crystal, symmetry, system, method, remark, result
AlN, P63mc, "ordered alloy with B on 1 of 2 Al sites, wurtzite structure, neutral AlBN2 cell of symmetry P3m1, B fills whole (0001) planes, in tension along [0001], other stresses relaxed", r2SCAN, -, volume change (at 1% tensile strain) 0.7 %; volume change (at 2.5% tensile strain) 1.7 %; volume change (at 5% tensile strain) 3.6 %; volume change (at 7.5% tensile strain) 5.4 %; volume change (at 10% tensile strain) 7.4 %; volume change (at 12.5% tensile strain) 9.5 %
Cu + As system (two neutral atoms in free space), -, "lowest electronic state found, head-on collision, by centre-of-mass energy", scalar-relativistic Hartree-Fock, not checked against measurements, distance of closest approach (at 1000 eV) 0.569 Å; distance of closest approach (at 3000 eV) 0.396 Å
amorphous InGaZnO₄ with a low mass density of 5.24 g cm⁻³, -, "Ga atom (bonded to 4 O; 3.61 Å from the defect) at an O vacancy (charge 0; the missing O was bonded to 2 In and 1 Zn; nearest metals In at 1.8 Å, Zn at 2.1 Å, In at 2.5 Å, Ga at 3.1 Å and Ga at 3.6 Å)", LAK on r2SCAN geometries, such values missed their lab check; a learned potential made the glass, quadrupole coupling C_Q of ⁷¹Ga 18.3 MHz
the reaction Ru(CH2CHCHCH2)(PhEt)* + O* → Ru(cyclo[C(CH2CH2)CHCHCHCHCH])(CH2CHCHCH2)* + OH* on Ru(10-15), -, PhEt: ethylbenzene, harmonic transition-state theory on optB88-vdW//rev-vdW-DF2, "the same calculation in rev-vdW-DF2 missed its lab check on barriers; a bond is so stretched that an adsorbate may be little more than its pieces; only an estimate, as no saddle converged; further bonds break past the saddle", "log10 of the backward rate constant in s⁻¹ (300 °C, per site at unit coverages) -9.8"
"InEt3 adsorbed on hydroxylated wurtzite ZnO(0001), with 5.6 bridging OH per nm²", -, "coverage 0.92 per nm², intact", r2SCAN+rVV10, "the slab has an unscreened polarization field; at best metastable, as a reacted form is lower in r2SCAN+rVV10; a bond of the surface opens", deformation energy of the surface 0.59 eV; deformation energy of the adsorbate 0.31 eV; interaction energy of the deformed adsorbate and surface -2.73 eV; nonlocal dispersion term of the adsorption energy -0.65 eV
excess chlorine atom in a-Ti₃₅Si₂₂N₄₃, -, "in one cell, at the highest saddle of the easiest endless path, with nearby atoms Ti 2.28, Si 2.48, Ti 2.53, N 2.55, N 2.60, Ti 2.63, Ti 2.68 Å away, without zero-point energy", RPBE on rescaled r2SCAN geometries, "not checked against measurements; the glass itself settled at a site, which makes this unsure; a most stable site has a host atom moved to another place, and a lower one may have been missed; for H in metallic glasses such barriers are mostly above the measured ones; a learned potential made the glass", activation energy of diffusion 4.42 eV
gaseous RuH2⁻, -, "quartet, anion of: ruthenium dihydride", ωB97X-D3(BJ), -, Hirshfeld charge on the Ru atom -0.39 e; Hirshfeld charge on each H atom -0.31 e; Hirshfeld spin population on the Ru atom 2.95; Hirshfeld spin population on each H atom 0.03
bismuth substituting for lead at the 180-degree domain wall on (100) in tetragonal PbTiO₃, -, "with a and b clamped to SrTiO3, charge +1, defect at (0, 0, 0) of the non-polar parent's cell, one defect per 65 Å² of wall, wall moving held flat", PBEsol on r2SCAN+rVV10 geometries, "not checked against measurements; uncorrected for its images' field, which can attract the wall", barrier for the wall to step through the defect (easier direction) 0.204 eV; barrier for the wall to step through the defect (harder direction) 0.454 eV
4H-CSi, -, "molybdenum interstitial, net spin 3 μB at charge +3 and 2 μB at charge +2", HSE06, the spin is unsure; such energies were too low in their lab check, vertical emission energy if radiative (electron capture at charge +3) 2.43 eV; vertical photoionization energy (electron release from charge +2) 3.11 eV; vertical photoionization energy (hole release from charge +3) 0.71 eV
V_O near the a-HfO₂/a-InGaZnO₄ interface, -, "1.1 Å into the amorphous HfO2 from interface 1, total charge 0, reaction: the O vacancy + H2 → 2 H on its cations", HSE06, one path at one site in one model; may include a change elsewhere in the stack; not checked against measurements, energy of the final state relative to the neutral site alone and H2 in the gas -1.70 eV
gas-phase reaction W(C2H4)(CO)5 → W(CO)5 + C2H4, -, -, ωB97M(2)//PBE0-D3(BJ), this method missed its lab check, bond dissociation enthalpy at 298 K 153.2 kJ/mol
"freestanding ZrO₂ membrane with (011) faces and 8 cation layers, derived from the monoclinic P21/c polymorph", -, bare, r2SCAN+rVV10, not checked against measurements, "mean cation Bader charge in cation layer 1 (counted from the surface, mean of both faces) 2.60 e; mean cation Bader charge in cation layer 2 (counted from the surface, mean of both faces) 2.66 e; mean cation Bader charge in cation layer 3 (counted from the surface, mean of both faces) 2.67 e; mean cation Bader charge in cation layer 4 (counted from the surface, mean of both faces) 2.67 e"
amorphous phase of Si₄O₅N₂, -, "reaction Si-O + H2O → Si-OH + H-O of one molecule with one Si-O bond, at one 1.64 Å bond picked for a low transition state, with the attacked Si bonded to 3 O and 1 N, and the leaving O to 2 Si at an angle of 94° to the bond, at the transition state", r2SCAN+rVV10, a learned potential made the glass, Bader charge of the attacked Si 3.21 e; Bader charge of the leaving O -1.54 e; Bader charge of the molecule's O -1.37 e; Bader charge of the transferred H 0.65 e
S + Pd system (two neutral atoms in free space), -, "lowest electronic state found, classical scattering by the repulsive part of the potential, by centre-of-mass energy", scalar-relativistic MP2, not checked against measurements, momentum-transfer cross section (at 100 eV) 3.65 Å²; momentum-transfer cross section (at 300 eV) 2.33 Å²; momentum-transfer cross section (at 1000 eV) 1.23 Å²; momentum-transfer cross section (at 3000 eV) 0.597 Å²
amorphous indium-gallium oxide (1:5 In:Ga), -, "Ga atom (bonded to 4 O; 2.96 Å from the defect) at an O vacancy holding two H (charge 0; as two H on metals; the missing O was bonded to 3 Ga; nearest metals Ga at 2.0 Å, Ga at 2.0 Å, Ga at 2.5 Å, Ga at 3.2 Å and Ga at 3.6 Å)", r2SCAN, not checked against measurements; a learned potential made the glass; with the core hole its sign may differ, initial-state Ga 1s binding-energy shift (relative to its element's mean in the defect-free film) 0.18 eV; initial-state Ga 1s binding-energy shift (relative to the same atom without the defect) -0.09 eV
Si dangling bond (backed by two O and one Si) with As in place of the Si near the interface of SiO2 on Si(110), -, 1.4 Å into the amorphous SiO2 from interface 1, HISS, one site in one model; shallow levels aren't counted, stable charge across the gap of Si 0.00 e
α-cristobalite SiO₂(101) surface with 4.9 single silanol groups per nm², -, "N atom (in CH4Cl2HfN; bonded to H, C and Hf; accepting an H bond from O) of the adsorbed product of the step O-HfCl3* + MeNH2 → O-HfCl2(NHMe)* + HCl (earlier: HfCl4 binds at O-H and loses Cl as HCl), coverage 0.61 per nm²", r2SCAN+rVV10, the product may have lower forms, bond length N-H 1.02 Å; bond length N-C 1.47 Å; bond length N-Hf 2.05 Å; hydrogen-bond length from H to its acceptor (accepted from O) 1.83 Å; height above the adsorbate-free surface's top heavy atom 1.6 Å
the gas-phase reaction Sn(NiPr2)4 → SnH(NiPr2)3 + iPrN=CMe2, -, -, transition-state theory on PBE0-D3(BJ), not checked against measurements, log10 of the high-pressure rate constant in s⁻¹ (200 °C) -13.0; log10 of the high-pressure rate constant in s⁻¹ (300 °C) -8.4; log10 of the high-pressure rate constant in s⁻¹ (400 °C) -5.1
"bare cubic TaN(100), distorted", -, "C atom (bonded to H, 2 C and Hf; one of 5 alike) of intact adsorbed HfCp(NMe2)3, coverage 0.65 per nm²", RPBE ΔSCF on r2SCAN+rVV10 geometries, "its lab check passed, but had no case like this; the thin slab distorts; the surface is metastable, as it has a lower form; the slab is probably too thin, so it may be 0.4 eV off; a bond of the surface opens; the hole is probably overscreened in this small cell; a charge-transfer final state, so the main line may lie higher", "core-level C 1s binding energy (from the Fermi level, calibrated to one measured line) 285.13 eV"
monoclinic HfO2, P21/c, "C on O's site next to interstitial H, charge +1, at a 3-fold site of O, C1 symmetry, local vibrational mode: the 2nd highest of 3, a bend or wag of H across its bond to C", HSE06 at r2SCAN's lattice, -, harmonic wavenumber 1380 cm-1
Na + Ba system (two neutral atoms in free space), -, "lowest electronic state found, spin-unrestricted", scalar-relativistic r2SCAN, -, expectation value of S² (0.2 Å apart) 0.75; expectation value of S² (0.25 Å apart) 0.75; expectation value of S² (0.3 Å apart) 0.75; expectation value of S² (0.35 Å apart) 0.75; expectation value of S² (0.4 Å apart) 0.77; expectation value of S² (0.45 Å apart) 3.76
hydroxylated α-Al₂O₃(0001) surface with 15.3 bridging OH groups per nm², -, "O atom (in a molecule with no bond to the surface; bonded to H and C; accepting 2 H bonds from O, donating an H bond to O) of intact adsorbed EtOH, coverage 0.73 per nm²", HSE06 ΔSCF on r2SCAN+rVV10 geometries, -, "core-level O 1s binding energy (from the vacuum level of the adsorbate-free surface, calibrated to one measured line) 536.74 eV; core-level O 1s binding-energy shift (relative to the substrate's own line) 2.58 eV"
amorphous Ga-Zn oxide (Ga:Zn = 5:1), -, "O atom (neighbours Ga at 1.79 Å (which has 4 O), Ga at 1.81 Å (5 O); 2.86 Å from the defect) at an O vacancy holding one H (charge -1; as H on metal; the missing O was bonded to 3 Ga; nearest metals Ga at 1.5 Å, Ga at 1.7 Å, Ga at 2.1 Å, Ga at 3.2 Å and Ga at 3.4 Å)", LAK on r2SCAN geometries, "such values missed their lab check; a learned potential made the glass; metals trap two of the electrons, and in HSE06 such forms are almost never as stable as charge +1", quadrupole coupling C_Q of ¹⁷O 5.44 MHz; field-gradient asymmetry η 0.65
gaseous TiCl2I, -, name: dichloroiodotitanium, ωB97M-V//ωB97X-D3(BJ), -, Ti 3d share of the orbital emptied by vertical ionization 81 %; Ti 4s share of the orbital emptied by vertical ionization 9 %; share of the orbital emptied by vertical ionization that lies outside the free atoms' occupied shells 6 %; root-mean-square radius of the orbital emptied by vertical ionization 1.1 Å